Computed values

| compound | symmetry | case | functional | remark | result |
|---|---|---|---|---|---|
| YBiSe(1 0 0) slab | P4/nmm | slab thickness = 4.2 Å | DFT (PBEsol) | - | E_vac − E_CBM 3.97 eV |
| MnPt₅(1 0 0) slab | Cmmm | slab thickness = 7.7 Å | DFT (PBEsol) | - | net magnetic moment μ 0.72 μ_B/atom |
| HgZn4S3Te2 | Cm | neutral Zn vacancy (next to 4 S), 30-atom cell, from the pure elements | AM05 | doubtful: it includes the strain energy of another functional's geometry | defect formation enthalpy ΔHf 2.94 eV |
| TaNb₆Pd | I4/mmm | Nb_Pd (q = 0), simulation box of 32 atoms | BEEF-vdW | - | density of electronic states g(E) within roughly 0.4 eV on either side of the Fermi level 1.010 states/eV per atom |
| RuIr₈ | - | (110) slab, roughly 12 Å in thickness, a {100} face of the cubic parent, outermost iridium substituted with nickel | DFT (PBEsol) | - | ⟨dNN⟩ 2.549 angstrom; separation of the outermost nuclei along the surface normal 8.943 angstrom; nearest-neighbour distance from a substitution site to the rest of the slab 2.483 angstrom |
| Ca₃SeC₃(112̄0) slab | P6̄m2 | slab thickness = 4.0 Å | sX-LDA | - | ionization potential (IP) 3.28 eV |
| Ti₅GaSb₂(1 0 1) slab | I4/mcm | slab thickness = 9.2 Å | r2SCAN meta-GGA | - | surface energy per unit area 1.64 J/m^2 |
| YMn₂Ga₄(1 0 1) slab | I4/mmm | slab thickness = 8.0 Å | r2SCAN meta-GGA | - | work function Φ 4.54 eV |
| NbAu₂Zn₃ | P4/mmm | Nᵢ (q = 0), 24-atom supercell, referenced to the pure elements | r2SCAN+SOC | - | defect formation enthalpy ΔHf -0.50 eV |
| ZrB12 | Fm-3m | - | DFT-LDA | doubtful: it includes the strain energy of another functional's geometry | formation energy per atom -0.23 eV/atom |
| Sn₅Se₅S(1 0 0) slab | C2/m | slab thickness = 6.1 Å | DFT (PBEsol) | - | density of electronic states g(E) within roughly 0.2 eV on either side of the Fermi level 0.510 states/eV per atom |
| SrFeB | P4/nmm | (100) surface, 7.4 Å film | HSEsol | - | density of electronic states g(E) within roughly 0.2 eV on either side of the Fermi level 0.359 states/eV per atom; DOS spin polarization near EF 24.47 %; largest local magnetic moment (spin contribution) 2.337 μ_B |
| HfV₂Ga₄(1 0 1) slab | I4/mmm | slab thickness = 12.0 Å | r2SCAN meta-GGA | - | surface energy per unit area 1.60 J/m^2 |
| HgAl₂S₄ | I4̄ | V_Al (q = 0) (site 1 of 2), simulation box of 35 atoms | DFT (PBEsol) | - | cell spin magnetic moment 1 μ_B; largest local magnetic moment (spin contribution) 0.210 μ_B |
| H3CdSI3 | P1 | sheet, 1 layer | r2SCAN+rVV10 | doubtful: it includes the strain energy of another functional's geometry | formation energy per atom -0.43 eV/atom |
| Zn₂SiF₈(0 1 0) slab | C2/m | slab thickness = 9.7 Å | HSE06 hybrid DFT | - | calculated VBM–CBM gap 6.02 eV |